DFT results

[PBEsol on HSE06 geometries] a-Al₂O₃/bixbyite In₂O₃(001), mean line of the regular In atoms inside the bixbyite In2O3 in a stack (remark: one small model of the interface): site-to-site standard deviation of the initial-state In 3d binding energy shift = 0.08 eV
[HSE06 on r²SCAN geometries] a-In–Ga–Zn–O with cation ratio In:Ga:Zn = 1:3:6, O atom (bonded to 1 Ga and 2 Zn; to 1 Ga and 3 Zn without the defect; 2.62 Å from the defect) at an O vacancy (charge 0; the missing O was bonded to 1 Ga and 3 Zn; nearest metals Zn at 2.1 Å, Zn at 2.1 Å, Zn at 2.5 Å, Ga at 2.6 Å and Ga at 3.1 Å) (remark: such values missed their lab check; a learned potential made the glass): nuclear quadrupole coupling constant C_Q of ¹⁷O = 3.00 MHz
[HSE06 on r²SCAN+rVV10 geometries] ML ZrSe₂/ML Ga₂Se₃ vdW heterostructure (Ga₂Se₃ in the polar α-In₂Se₃ phase), 1x1 on 1x1, misfit strain in the polar layer, difference between its polarization states, P toward ZrSe₂ minus P away (remark: not checked against measurements): Δ[E_VBM(ZrSe₂) − E_VBM(polar layer)] = -1.325 eV, Δ[E_CBM(ZrSe₂) − E_CBM(polar layer)] = -1.345 eV, variation of the average electric potential at the ZrSe₂ atomic positions, measured from the corresponding polar-layer average = 1.272 V
[RPBE//rev-vdW-DF2] Al(CH₃)₂Cl + TaF₅ → Al(CH₃)₂ClF + TaF₄ reaction with all species adsorbed on Al-terminated Al₃Ta(110) (remark: further bonds break past the saddle): reaction barrier referenced to the separately adsorbed reactants = 0.35 eV
[r²SCAN] melt-quenched amorphous InGaZnO₄ (quench rate 3 K/ps), In atom (bonded to 5 O; 2.82 Å from the defect) at an O vacancy (charge +2; the missing O was bonded to 2 In, 1 Ga and 1 Zn; nearest metals In at 2.0 Å, Zn at 2.1 Å, Ga at 2.3 Å, In at 2.8 Å and In at 2.8 Å) (remark: such values missed their lab check, which had only other elements; a learned potential made the glass; includes a lasting rearrangement of the glass): ¹¹⁵In quadrupolar coupling constant C_Q = 86 MHz, EFG asymmetry parameter η = 0.44
[r²SCAN+rVV10] free-standing (011) slab of polar orthorhombic (Pca21) ZrO₂ with 8 cation layers, polarization along c, 2 F⁻ adsorbed on the positive surface and 2 O replaced by F on the negative surface per 38 Å² cell (remark: not checked against measurements; it may have no barrier to the lower form; only metastable): percent change in the distance between cation planes 7 and 8 with respect to the bulk (counting from the positively polarized surface) = -3.4 %
[r²SCAN] Rh (Fm-3m), isolated 0.76 nm thick (100) slab, thickness: 4 atomic layers, top-side adsorbate: ordered H at 6.9 atoms/nm², temperature: 300 K, transport direction: [011] (remark: not checked against measurements; magnetic here, unlike the bulk, perhaps spuriously; functionals differ widely on its moments): G_ball/W (ΔEF = -0.2 eV) = 15.2 G₀/nm, G_ball/W (ΔEF = -0.1 eV) = 14.3 G₀/nm, G_ball/W (ΔEF = +0.1 eV) = 13.9 G₀/nm, G_ball/W (ΔEF = +0.2 eV) = 14.2 G₀/nm
[rev-vdW-DF2] HI/TiN(100) adsorption system with a bare substrate, intact molecule, surface coverage 0.86 nm^-2 (remark: the program warned about an electronic state; at best metastable, as a reacted form is lower in r2SCAN+rVV10): shortest I(adsorbate)-Ti(surface) bond length = 3.25 Å
[PBE0-D3(BJ)] gas-phase reaction ReBr → Re + Br (remark: a ground state's spin is unsure): R(Re-Br_LG) in the reactant, LG = leaving group = 2.319 Å, total Wiberg-Mayer bond order to the leaving ligand = 1.17, relaxed force constant of the bond that breaks = 265 N/m, Σq_Bader over the atoms of the leaving ligand, reactant state = -0.39 e, electronic dissociation energy to frozen fragments = 262 kJ mol⁻¹
[HSE06] the Σ65 (740)[001] symmetric tilt grain boundary in diamond-cubic Si (remark: not checked against measurements): W_sep = 2.65 J/m2
[r²SCAN] a-In–Ga–Zn–O with cation ratio In:Ga:Zn = 2:2:1, O atom (bonded to 1 In and 3 Ga at 1.95 to 2.06 Å), pristine structure from quench run 5 (remark: such values missed their lab check; a learned potential made the glass): nuclear quadrupole coupling constant C_Q of ¹⁷O = 2.25 MHz, EFG asymmetry parameter η = 0.45
[r²SCAN+rVV10] bare Ru(0001), dicarbonyl(cyclopentadienyl)(ethyl)ruthenium adsorbed, 1.01 nm² cell: molecular adsorption energy (negative if bound) = -3.23 eV
[r²SCAN+rVV10] a free-standing (111) film of 5 cation layers cut from polar orthorhombic (Pca21) HfO2, polar axis c, with 2 × (F⁻ added on the positive face and O replaced by F on the negative face) per 45 Å² cell (remark: not checked against measurements): interlayer spacing between cation layers 1 and 2 (numbered from the positively polarized surface) = 2.918 Å, interlayer spacing between cation layers 2 and 3 (numbered from the positively polarized surface) = 2.862 Å, interlayer spacing between cation layers 3 and 4 (numbered from the positively polarized surface) = 2.865 Å, interlayer spacing between cation layers 4 and 5 (numbered from the positively polarized surface) = 2.920 Å
[r²SCAN+rVV10] amorphous Ta₂O₅ surface bearing 4.7 OH groups per nm², MoCl5 adsorbed on a full inhibitor layer of butylphosphonic acid (bound by BuPO3H2 + OH* → PC4H10O3* + H2O; 4.7 per nm²), less one molecule per cell,, simulation cell cross-section 1.27 nm² (remark: one patch of a glass that a learned potential made; the reference layer relaxed to a lower form; the slab has a lower form): smallest separation between an Cl atom of the molecule and an H atom of an inhibitor = 2.08 Å, smallest separation between an Mo atom of the molecule and an O atom of an inhibitor = 2.07 Å, z(Mo, precursor) − z(top heavy atom, undisturbed layer) = -1.7 Å, Q_Bader(adsorbate) = -0.16 e
[HSE06 on r²SCAN geometries] added Cd atom in a-SiO₂, mean of per-cell minimum-energy sites (remark: not checked against measurements; a learned potential made the glass): (2+/+) charge transition level above the VBM = 2.73 eV, (+/0) charge transition level above the VBM = 3.17 eV
[transition-state theory on optB88-vdW//r²SCAN+rVV10] bare Cu(111) surface, tetrakis(tert-butoxo)hafnium adsorbed on a full inhibitor layer of ethanol (bound by EtOH → C2H5O* + ½ H2; 4.7 per nm²), less one molecule per cell,, 10 Pa gas pressure, 1.48 nm² cell (remark: not checked against measurements; with estimated vibrations): log10 of the equilibrium fractional coverage of the molecular (non-dissociated) precursor state at 250 °C, ignoring its reactions = -5.9